DFT results

clean Cu(111), reaction HfCp(NMe2)3 → C11H22HfN3* + H* (by C-H scission; HfCp(NMe2)3 = (cyclopentadienyl)tris(dimethylamido)hafnium) at a full inhibitor layer of (dimethylamino)dimethyl(octyl)silane (bound by SiMe2(nOct)(NMe2) → SiC12H28N* + ½ H2; 1.3 per nm²), less one molecule per cell,, 1.48 nm² cell, gas at 10 Pa by transition-state theory on rev-vdW-DF2//r2SCAN+rVV10 (remark: not checked against measurements; with estimated vibrations) -> Arrhenius activation energy E_a with the adsorbed state as initial state, T = 250 °C 0.50 eV, lg(k/s⁻¹) for the reaction starting from the adsorbed state, 250 °C 7.9, base-10 logarithm of the reverse rate coefficient in s⁻¹ at 250 °C 10.4, lg of the reactive collision probability at the surface at 250 °C -1.0
amorphous Si3N4 with 4.3 NH2 and 4.3 NH per nm², carrying the product of RuCpEt(CO)2 → RuC9H10O2* (with new covalent bonds), reaction Ru(C5H5)Et(CO)2* + H2 → RuHEt(CO)2* + CpH, 1.16 nm² cell, gas at 10 Pa by transition-state theory on r2SCAN+rVV10 (remark: not checked against measurements; its edge-sharing tetrahedra may be unusually reactive; one patch of a glass that a learned potential made; the reference surface relaxed to a lower form; the slab has a lower form) -> Arrhenius activation energy E_a with the adsorbed state as initial state, T = 250 °C 1.67 eV, log10 of the attempt frequency for reaction from the adsorbed state in s⁻¹ at 250 °C 11.2, lg(k/s⁻¹) for the reaction starting from the adsorbed state, 250 °C -4.8, base-10 logarithm of the reverse rate coefficient in s⁻¹ at 250 °C 9.9, −k_B d ln k_des/d(1/T) of the gaseous product at 250 °C 0.63 eV, log10(ν_des / s⁻¹) of the gaseous product at 250 °C 17.5